{"compound": "MoF₅ on B-precovered Mo(110) (23.2 B/nm²)", "system": "1.12 nm² cell", "method": "r2SCAN+rVV10//rev-vdW-DF2", "remark": "the same calculation in rev-vdW-DF2 missed its lab check on clean surfaces; a ligand has nearly left the adsorbed molecule; an adsorbed state may be short-lived; it may split as it lands", "change in adsorption energy relative to the clean surface (positive = weaker binding) [eV]": 2.29}
{"compound": "H2 adsorbed on Ru(0001) precovered with 1.9 dmbd per nm²", "system": "1.59 nm² cell, dmbd: 2,3-dimethylbutadiene", "method": "r2SCAN+rVV10//rev-vdW-DF2", "remark": "the same calculation in rev-vdW-DF2 missed its lab check on clean surfaces; an adsorbed state may be short-lived; it may split as it lands; the clean surface's cell may differ in width", "change in adsorption energy relative to the clean surface (positive = weaker binding) [eV]": 0.06}
{"compound": "adsorbed O atom on CO-precovered Rh(111), CO precoverage 5.7 × 10¹⁴ cm⁻²", "system": "1.57 nm² cell", "method": "optB88-vdW//rev-vdW-DF2", "remark": "the same calculation in rev-vdW-DF2 missed its lab check on clean surfaces; the clean surface's cell may differ in width", "change in adsorption energy relative to the clean surface (positive = weaker binding) [eV]": 0.20}